| Compound | Case | Method | Remark | Energy of the overall reaction per atom removed [eV] |
|---|---|---|---|---|
| anatase TiO₂(101) covered with 10.3 F per nm² | reaction Ti* + 4 F* + 4 SiI4(g) → Ti vacancy + TiI4(g) + 4 SiFI3(g) at a top Ti atom (originally bonded to 4 O and 2 F), 1.16 nm² cell | ωB97M-V//r2SCAN+rVV10 | r2SCAN+rVV10 missed its lab check on which materials etch | 2.76 |
| (0001) LaF₃ surface | reaction La* + 3 F* + 2 CH3SH(g) → La vacancy + LaF(SCH3)2(g) + 2 HF(g) at a top La atom (originally bonded to 9 F), 1.33 nm² cell | HSE06-D3(BJ)//r2SCAN+rVV10 | r2SCAN+rVV10 missed its lab check on which materials etch | 7.54 |